- AuCN (#183): HSE06 with spin-orbit coupling direct–fundamental bandgap difference ΔEg in HSE06 with SOC 0.33 eV, ΔE_valley (VBM, HSE06) 0.000 meV